Computed values

| compound | system | theory | remark | isotropic aggregate bulk modulus, (KV + KR)/2 [GPa] | Hill average of the shear modulus, μH [GPa] |
|---|---|---|---|---|---|
| cation-codoped polar orthorhombic HfO2 containing La (6.25% of cation sites) and Mo (3.12% of cation sites) | stress-free, one quasi-random Hf29La2MoO64 cell | LDA | not checked against measurements | 220 | 108 |
| cation-codoped polar orthorhombic HfO2 containing Si (6.25% of cation sites) and Ce (6.25% of cation sites) | stress-free, one quasi-random Hf28Si2Ce2O64 cell | LDA | not checked against measurements | 196 | 92 |
| Hf0.5Zr0.5O2 in the polar orthorhombic Pca2_1 structure with La replacing 6.25% and Ce replacing 3.12% of the cations, charge-balanced by vacancies on 1.56% of the O sites | stress-free, one quasi-random Zr15Hf14La2CeO63 cell | r2SCAN | not checked against measurements | 197 | 96 |
| tetragonal (P42/nmc) phase of Hf0.5Zr0.5O2 doped with Al on 12.5% of cation sites, with 3.12% of the O sites vacant for charge compensation | stress-free, one quasi-random Hf14Zr14Al4O62 cell | r²SCAN+rVV10 | not checked against measurements; the tetragonal cell is distorted, and is tetragonal only on average | 212 | 89 |